| compound | space group | theory | remark | formation energy [eV per atom] |
|---|---|---|---|---|
| Ca2Bi2O5 | No. 14 | SCAN | doubtful: it includes the strain energy of another functional's geometry | -2.11 |
| wolframite-type ScTaO4 | P2/c | DFT-PBE | - | -3.19 |
| CaSrTi2O6 | P4/mmm | DFT-PBEsol | - | -3.24 |
| B8N5P3 | No. 156 | PBE+D3(BJ) | - | -0.38 |